Calculated properties

DFT (r2SCAN) run on MgNi3 (space group Pm-3m) finished: volumetric mass density = 7.09 g/cm³, decomposition energy (negative if stable) = 102 meV atom⁻¹, atomisation energy per atom = 3.94 eV per atom, density of states at the Fermi level = 0.71 per eV per atom
r2SCAN+U run on Cr3TiO6 (space group P1) finished: net spin moment = 0.20 Bohr magnetons per atom